First-principles data

According to SevenNet-l3i5 (machine-learned potential), Mg3Ir2RhIn3 (P-62m) has a volume per atom of 18 Å³/atom.
At the TASK level, magnesium metastannate (No. 63) shows a theoretical E_gap of 4.0 eV. Experiment gives MgSnO3 (phase not stated) an optical gap of 3.38 eV (film, direct allowed, spray-deposited from 1:1 Mg:Sn solution, annealed at 500 C, Tauc plot).